BeCaCd2O4 (space group I-42m, no. 121) by DD-r2SCANH with spin-orbit coupling -> calculated band gap 3.68 eV